Task: estimate the r²SCAN+U result for Cu1 O14 S2 Te2 Yb2 in P-1, no. 2.
Answer: n(Yb 5d) per atom summed over filled states 1.2, mean energy of the filled ytterbium 5d states measured from the valence band edge -3.82 eV, n(Yb 4f) per atom summed over filled states 13, mean energy of the filled ytterbium 4f states measured from the valence band edge -1.44 eV, n(Cu 3d) per atom summed over filled states 9.2 and mean energy of the filled copper 3d states measured from the valence band edge -3.02 eV

Q: What does DFT (r2SCAN) give for O7 Ru2 Sb2 in Fd-3m, no. 227?
A: The n(Ru 4d) per atom summed over filled states is 6.1, the mean energy of the filled ruthenium 4d states measured from the valence band edge is -2.47 eV, the n(Sb 5s) per atom summed over filled states is 1.6, the mean energy of the filled antimony 5s states measured from the valence band edge is -7.72 eV, the n(Sb 5p) per atom summed over filled states is 1.4 and the mean energy of the filled antimony 5p states measured from the valence band edge is -5.52 eV.

Q: What does DFT (r2SCAN) give for cristobalite-type boron arsenate?
A: The n(B 2p) per atom summed over filled states is 1.0, the mean energy of the filled boron 2p states measured from the valence band edge is -5.40 eV, the n(As 4s) per atom summed over filled states is 0.6, the mean energy of the filled arsenic 4s states measured from the valence band edge is -9.33 eV, the n(As 4p) per atom summed over filled states is 1.2 and the mean energy of the filled arsenic 4p states measured from the valence band edge is -5.06 eV.

Q: What does r²SCAN+rVV10 give for C₁₆H₁₀F₆N₂O₂Pd in P-1, no. 2?
A: The n(N 2p) per atom summed over filled states is 3.6, the mean energy of the filled nitrogen 2p states measured from the valence band edge is -5.78 eV, the n(H 1s) per atom summed over filled states is 0.7, the mean energy of the filled hydrogen 1s states measured from the valence band edge is -6.54 eV, the n(Pd 4d) per atom summed over filled states is 8.6 and the mean energy of the filled palladium 4d states measured from the valence band edge is -2.14 eV.

Q: What does DFT (r2SCAN) give for Al1 Au1 Ga1 in P4/nmm, no. 129?
A: The n(Al 3p) per atom summed over filled states is 2.1 and the E_F-referenced center of mass of the occupied Al 3p partial DOS is -4.07 eV.

Task: estimate the DFT (r2SCAN) result for Ga1 La2 Zn3 in Fmmm, no. 69.
Answer: n(Ga 4s) per atom summed over filled states 1.3, E_F-referenced center of mass of the occupied Ga 4s partial DOS -6.07 eV, n(Ga 4p) per atom summed over filled states 2.9 and E_F-referenced center of mass of the occupied Ga 4p partial DOS -1.58 eV

Q: What does r²SCAN+U give for Fe1 Ga1 O5 Sr2 in Cmc2₁, no. 36?
A: The n(Fe 3d) per atom summed over filled states is 5.7, the mean energy of the filled iron 3d states measured from the valence band edge is -5.36 eV, the n(Ga 4s) per atom summed over filled states is 0.5, the mean energy of the filled gallium 4s states measured from the valence band edge is -5.60 eV, the n(Ga 4p) per atom summed over filled states is 0.8 and the mean energy of the filled gallium 4p states measured from the valence band edge is -3.54 eV.

Task: estimate the r²SCAN+rVV10 result for Ho1 K3 La2 Te6 in C2/m, no. 12.
Answer: n(K 3p) per atom summed over filled states 6.0, mean energy of the filled potassium 3p states measured from the valence band edge -13.51 eV, n(La 5d) per atom summed over filled states 1.8, n(La 4f) per atom summed over filled states 0.2, mean energy of the filled lanthanum 4f states measured from the valence band edge -0.80 eV and n(Ho 5d) per atom summed over filled states 1.8

Q: What does r²SCAN+rVV10 give for SnC5ONH4SCl in P-1?
A: The n(N 2p) per atom summed over filled states is 2.3, the mean energy of the filled nitrogen 2p states measured from the valence band edge is -6.94 eV, the n(H 1s) per atom summed over filled states is 0.6, the mean energy of the filled hydrogen 1s states measured from the valence band edge is -6.33 eV, the n(Sn 5s) per atom summed over filled states is 1.8 and the mean energy of the filled tin 5s states measured from the valence band edge is -4.42 eV.

Task: estimate the DFT (r2SCAN) result for CsCmW2O8 in C2/c.
Answer: n(W 5d) per atom summed over filled states 3.1, mean energy of the filled tungsten 5d states measured from the valence band edge -4.14 eV, n(O 2p) per atom summed over filled states 4.8 and mean energy of the filled oxygen 2p states measured from the valence band edge -2.48 eV

Q: What does r²SCAN+rVV10 give for ordered ZrTe₀.₅S₁.₅ in C2/m, no. 12?
A: The n(Zr 4d) per atom summed over filled states is 2.7, the n(Te 5s) per atom summed over filled states is 1.8, the mean energy of the filled tellurium 5s states measured from the valence band edge is -10.90 eV, the n(Te 5p) per atom summed over filled states is 4.3, the mean energy of the filled tellurium 5p states measured from the valence band edge is -2.31 eV and the n(S 3p) per atom summed over filled states is 4.6.

Q: What does DFT (r2SCAN) give for Au6 Mg5 Rh1 in Immm, no. 71?
A: The n(Rh 4d) per atom summed over filled states is 8.7, the E_F-referenced center of mass of the occupied Rh 4d partial DOS is -1.59 eV, the n(Au 5d) per atom summed over filled states is 9.8 and the E_F-referenced center of mass of the occupied Au 5d partial DOS is -4.98 eV.

Task: estimate the DFT (r2SCAN) result for ScZrAu in Cmcm.
Answer: n(Sc 3d) per atom summed over filled states 1.8, E_F-referenced center of mass of the occupied Sc 3d partial DOS -1.89 eV, n(Zr 4d) per atom summed over filled states 3.2, E_F-referenced center of mass of the occupied Zr 4d partial DOS -1.48 eV, n(Au 5d) per atom summed over filled states 9.6 and E_F-referenced center of mass of the occupied Au 5d partial DOS -5.19 eV

Q: What does DFT (r2SCAN) give for Na5Y4Si4O16F in I-4?
A: The n(F 2p) per atom summed over filled states is 5.6 and the mean energy of the filled fluorine 2p states measured from the valence band edge is -3.26 eV.

Task: estimate the r²SCAN+rVV10 result for Bi4 Pd1 Pt1 in P4/mmm, no. 123.
Answer: n(Pd 4d) per atom summed over filled states 9.3, E_F-referenced center of mass of the occupied Pd 4d partial DOS -3.24 eV, n(Pt 5d) per atom summed over filled states 9.1, E_F-referenced center of mass of the occupied Pt 5d partial DOS -3.46 eV, n(Bi 6s) per atom summed over filled states 1.9 and E_F-referenced center of mass of the occupied Bi 6s partial DOS -10.88 eV

Q: What does DFT (r2SCAN) give for As1 Be1 K1 O4 in I-4, no. 82?
A: The n(K 3p) per atom summed over filled states is 6.0, the mean energy of the filled potassium 3p states measured from the valence band edge is -10.49 eV, the n(As 4s) per atom summed over filled states is 0.5, the mean energy of the filled arsenic 4s states measured from the valence band edge is -8.33 eV, the n(As 4p) per atom summed over filled states is 1.2 and the mean energy of the filled arsenic 4p states measured from the valence band edge is -4.51 eV.